amorphous InGaZnO4 (cooled at 270 K/ps), O atom (bonded to 2 Ga and 1 Zn; 3.10 Å from the defect) at interstitial H (charge -1; as H on metal; nearest metals In at 1.7 Å, Zn at 3.0 Å, Ga at 3.2 Å, Zn at 3.4 Å and Zn at 3.5 Å); r²SCAN (remark: not checked against measurements; a learned potential made the glass; usually not the lowest form at this charge; without the cell's charged background, about 0.2 eV higher per unit of positive charge; with the core hole its sign may differ); ΔEB(O 1s, initial state) with respect to the pristine-film O average: 0.32 eV; initial-state O 1s core-level shift (CLS) from the same atom's binding energy in the pristine structure: -0.13 eV
Rh8Zn5B4 in Cmmm, r2SCAN structure, axes c < a < b; r2SCAN + Boltzmann transport with a constant mean free path (remark: this method missed its lab check; so anisotropic that a polycrystal's value can lie far from the mean); apparent carrier density 1/(e·abs(⟨RH⟩)) at 295 K: 3.65 ×10²² cm⁻³; μH(295 K) per nm of mean free path: 0.917 cm²/Vs
amorphous Si3N4 with 4.3 NH2 and 4.3 NH per 100 Å² of surface, reaction SiH2I2 → SiH2I* + I*, 1.16 nm² cell; ωB97M-V//r2SCAN+rVV10 (remark: r2SCAN+rVV10 missed its lab check on barriers; its edge-sharing tetrahedra may be unusually reactive; one patch of a glass that a learned potential made; the slab has a lower form); transition-state energy relative to the separated reactants: -0.15 eV
alpha-Al2O3 in R-3c, Ir on Al's site, net spin 0 μB at charge 0 and 1 μB at charge -1; HSE06 (remark: the carrier changes its orbital on the way; such barriers missed their lab check, and real ones can be far lower); Marcus barrier for electron capture in charge state 0: 0.00 eV
bare Ir(111), Cl atom (in Cl3OW; bonded to W, and to Ir of the surface; Cl-W 2.48 Å, Cl-surface Ir 2.43 Å) of reacted WOCl4 (split into Cl3OW (on Ir) and Cl (on Ir)), coverage 0.98 per nm²; RPBE ΔSCF on r2SCAN+rVV10 geometries (remark: its lab check passed, but had no case like this; other products may be lower); Cl 2p3/2 XPS peak position on a Fermi-referenced binding-energy scale calibrated with one measured line: 198.51 eV
baddeleyite-type HfO2, N_O, charge 0, spin 1/2, on the O site with 3 Hf at a mean 2.08 Å, about C1 symmetry, nucleus: O with 3 Hf at 2.03 to 2.15 Å, 2.78 Å from the atom with the most spin; HSE06 (remark: this charge is never the stable one); isotropic ¹⁷O hyperfine constant A_iso: -11.7 MHz; ¹⁷O anisotropic hfi parameter (A∥ − a)/2: -5.46 MHz; CQ(¹⁷O): 0.94 MHz; quadrupolar asymmetry parameter ηQ: 0.76; integrated spin magnetization in the atom's Voronoi volume: 0.032 electrons; local s-channel spin population (PAW-sphere projection): 0.002 electrons
BN* dissociation to B* and N* on the Al-terminated Al3Ti(110) surface; harmonic transition-state theory on optB88-vdW//rev-vdW-DF2 (remark: the same calculation in rev-vdW-DF2 missed its lab check on barriers; the surface itself rearranges); log10 kb (s⁻¹ per site, unit coverages) at 300 °C: 8.8
amorphous SiO2 with 4.1 OH per nm², MoCl5 adsorbed on a full inhibitor layer of 1,3-dimethylimidazol-2-ylidene (bound by IMe + H* → C5H9N2*; 0.7 per nm²), 1.45 nm² cell; HSE06-D3(BJ)//r2SCAN+rVV10 (remark: not checked against measurements; includes a rearrangement of the surface; one patch of a glass that a learned potential made; the slab has a lower form); molecular adsorption energy (negative if bound): -2.28 eV
amorphous multicomponent oxide with In, Ga and Zn cations in a mole ratio of 1:2:1, In atom (neighbours O at 2.06, 2.07, 2.17 and 2.29 Å; H at 1.77 Å; nearest metal Ga at 3.07 Å; 1.77 Å from the defect) at an O vacancy holding two H (charge 0; as two H on metals; the missing O was bonded to 3 In; nearest metals In at 2.1 Å, In at 2.1 Å, In at 2.1 Å, Ga at 3.2 Å and Zn at 3.7 Å); LAK on r2SCAN geometries (remark: such values missed their lab check, which had only other elements; a learned potential made the glass); ¹¹⁵In nuclear quadrupole coupling constant (C_Q): -265 MHz; ηQ: 0.72
dicobalt hexacarbonyl tert-butylacetylene adsorbed on hydroxylated bixbyite Y2O3(111), with 3.1 bridging OH per nm², coverage 0.52 per nm², intact; HSE06-D3//r2SCAN+rVV10 (remark: not checked against measurements); binding energy to the surface (negative if bound): -2.04 eV
reaction NbHCp2* → NbH(Cp)* + (Cp)* on Si-terminated NbSi2(10-12); RPBE//rev-vdW-DF2 (remark: this method puts whole depositions too far uphill); reaction energy with each species adsorbed separately: -1.09 eV
ordered In0.125Al0.875N in Cm, B_i, an ordered alloy, with chemical potentials relative to the elements of -2.55 eV for B; r2SCAN with HSE06 band edges (remark: a lower state may be missing; an unsure finite-size correction; not checked against measurements); formation energy in the +3 charge state with the Fermi level at the valence band maximum: -1.21 eV; formation energy in the -3 charge state with the Fermi level at the valence band maximum: 21.95 eV; formation energy with the Fermi level at midgap: 5.59 eV
gaseous IrH2F, name: fluorodihydridoiridium; binary-encounter-Bethe (BEB) theory on Hartree-Fock orbitals with an ωB97M-V threshold (remark: not checked against measurements; Hartree-Fock's electronic state may differ from DFT's); kiz (Maxwellian, Te = 2 eV): 1.6e-16 m³/s; kiz (Maxwellian, Te = 3 eV): 1.4e-15 m³/s; kiz (Maxwellian, Te = 5 eV): 9.3e-15 m³/s; kiz (Maxwellian, Te = 10 eV): 5e-14 m³/s
gaseous Ni(CO)3(PH3), name: tricarbonyl(phosphine)nickel; PBE0-D3(BJ)//ωB97X-D3(BJ) (remark: not checked against measurements); adiabatic electron affinity (optimised anion fragmented but still loosely held together): 0.38 eV; anion VDE (anion is a weakly bound complex of fragments): 1.36 eV
reaction of adsorbed cyclo[C(CC)CHCHC(CH2)CHCH] with adsorbed O to adsorbed cyclo[C(CC)CHCHC(CH)CHCH] and OH on Ru(0001); RPBE//rev-vdW-DF2 (remark: not checked against measurements); reaction energy with each species adsorbed separately: 0.73 eV
OH adsorbed on hydroxylated wurtzite ZnO(10-10), with 3.0 terminal OH, 3.0 bridging OH and 3.0 H2O per nm², coverage 0.75 per nm², intact; r2SCAN+rVV10 (remark: the gap nearly closes, so it's sensitive to the cell and method; at best metastable, as a reacted form is lower in r2SCAN+rVV10); substrate deformation energy E_def,sub: 0.74 eV; adsorbate preparation energy: 0.01 eV; interaction energy of adsorbate and substrate frozen in their adsorbed geometries: -1.64 eV; ΔEc,nl on adsorption (nonlocal dispersion term): -0.13 eV; ΔZPE_ads: 0.13 eV; highest-frequency harmonic mode of the adsorbate: 3782 cm-1
CoAl in Pm-3m, free-standing 0.46 nm diameter [110] nanowire, 6 atoms per repeat, as Al3Co3; PBEsol (remark: partly reconstructed from the ideal cut); density of states at the Fermi level: 0.414 states/(eV atom)
gas-phase ligand exchange Mo(CH2CHCH2)Cp(CO)2 + Zn(C2H5)2 → Mo(C2H5)Cp(CO)2 + Zn(CH2CHCH2)(C2H5); PBE0-D3(BJ)//ωB97X-D3(BJ) (remark: not checked against measurements); singlet TS enthalpy at 298 K with respect to the isolated reactants (step 2 of 2): 112.7 kJ mol⁻¹
porous organosilicate glass (SiCOH) with a CH3:Si ratio of 2:3 (Si27C18O45H54 model), reaction Si-O + HBr → Si-Br + H-O of one molecule with one Si-O bond, at one 1.63 Å bond picked for a low product, with the attacked Si bonded to 3 O and 1 C, and the leaving O to 2 Si at an angle of 151° to the bond; transition-state theory on r2SCAN+rVV10 (remark: not checked against measurements; the glass is a bond-switching model; may be several orders of magnitude too high; rough, as the saddle's unstable mode wasn't resolved; no tunnelling or back reaction); lg k at 25 °C (rate constant k in s⁻¹, reactant molecule already beside the bond): -9.5; common logarithm of the rate per bond in s⁻¹ at sorption equilibrium with 1 bar of gas at 25 °C: -11.3
InAs (space group F-43m) doped with 5.6×10²⁰ cm⁻³ Mg occupying 3.12% of the In sublattice, periodic array of neutral dopants, at the undoped r2SCAN+rVV10 lattice, no spin-orbit coupling; r²SCAN (remark: not checked against measurements); depth of the Fermi level below the VBM: 0.175 eV; conduction band minimum relative to the Fermi level: 0.378 eV
wurtzite ZnO with Mg on 66.7% of the cation sites, stress-free, one quasi-random Mg32Zn16O48 cell; r2SCAN+rVV10 (remark: this method missed its lab check); ion-clamped dielectric constant perpendicular to c: 3.18; ε∞ (E ∥ c): 3.25
production of NH2⁻ plus InCl(NH2) by dissociative attachment of a free electron to vapor-phase InCl(NH2)2; ωB97M-V//ωB97X-D3(BJ) (remark: not checked against measurements); thermochemical threshold at 0 K: 2.35 eV
Si(111) capped by a monolayer of H, one on each topmost Si, etch step (*Si)SiCl3 + HCl(g) → *SiH + SiCl4(g) (HCl breaking the last Si-Si back bond), 1.15 nm² cell; RPBE//r2SCAN+rVV10 (remark: r2SCAN+rVV10 missed its lab check on barriers); activation energy Ea, referenced to the adsorbed state: 2.25 eV; transition-state energy relative to the separated reactants: 2.31 eV; ETS − E_products(ads): 3.19 eV; Ea,overall (largest rise from any state to a later one, incl. desorption): 2.31 eV
AlH2Cl on the (110) surface of molybdenum; detailed balance with unit sticking on RPBE//rev-vdW-DF2 (remark: the same calculation in rev-vdW-DF2 missed its lab check on binding energies; some starts fell apart, so it may be short-lived); log10 of the rate constant for desorption in s⁻¹ at 200 °C: -10.2; log10 of the rate constant for desorption in s⁻¹ at 300 °C: -5.6; log10 of the rate constant for desorption in s⁻¹ at 400 °C: -2.3